With r2SCAN, we obtain for Nb2V3P2 in C2/m a principal component of the electric field gradient at the niobium site of 5.45 ×10²¹ V/m², an asymmetry parameter of the electric field gradient at Nb of 0.98, a magnitude of e²qQ/h at the Nb site of 42.1 MHz, a position of the highest-frequency peak in the niobium NQR spectrum of 6.45 MHz, a principal component of the electric field gradient at the phosphorus site of 2.22 ×10²¹ V/m² and an asymmetry parameter of the electric field gradient at P of 0.43.
With r2SCAN, we obtain for La3Co2Si2N3 in I4/mmm a ⟨ε2^inter⟩ (800–2500 nm) of 8.0.
As measured, WSi2 (hexagonal, P6222) has a band gap of 0.4 eV (film, resistivity vs temperature). With GW (G0W0@HSE06), we obtain for C40 tungsten disilicide a theoretical minimum vertical gap between the valence and conduction bands of 0.95 eV, a quasiparticle renormalization factor Z at the VBM of 0.79, a quasiparticle weight at the conduction band minimum of 0.80, a theoretical band-gap energy (incl. SOC) of 0.29 eV and a theoretical minimum direct band gap with spin-orbit coupling of 0.92 eV.
With r2SCAN, we obtain for LiCaGe in Pnma a magnitude of e²qQ/h at the Ca site of 0.763 MHz, a position of the highest-frequency peak in the calcium NQR spectrum of 0.160 MHz, a principal component of the electric field gradient at the germanium site of 10.2 ×10²¹ V/m², an asymmetry parameter of the electric field gradient at Ge of 0.17, a magnitude of e²qQ/h at the Ge site of 48.3 MHz and a position of the highest-frequency peak in the germanium NQR spectrum of 8.03 MHz.
Calculations on monoclinic NaCa2ScBr8 in P2/m with r2SCAN+rVV10 yield a nearest-neighbour Sc–Br distance of 2.63 Å, a nearest-neighbour Ca–Br distance of 2.81 Å and a nearest-neighbour Na–Br distance of 2.83 Å.
Calculations on monoclinic Sr2Pd2Sn3 in C2/m with r2SCAN yield an elastic constant C44 of 40.2 GPa, an elastic constant C55 of 20.5 GPa, an elastic constant C66 of 21.1 GPa, an elastic constant C15 of 6.2 GPa, an elastic constant C25 of -0.4 GPa and an elastic constant C35 of 9.0 GPa.
With r2SCAN, we obtain for cubic MgNiRuSn in F-43m an interband part of Im ε(ω) at a photon energy of 0.5 eV of 49, an interband part of Im ε(ω) at a photon energy of 0.75 eV of 32, an interband part of Im ε(ω) at a photon energy of 1 eV of 26, an interband part of Im ε(ω) at a photon energy of 1.25 eV of 22, an interband part of Im ε(ω) at a photon energy of 1.5 eV of 18 and an interband part of Im ε(ω) at a photon energy of 2 eV of 13.
Calculations on monoclinic Ba2UAs3 in C2/m with r2SCAN+rVV10 yield a heat of formation of -1.25 eV per atom.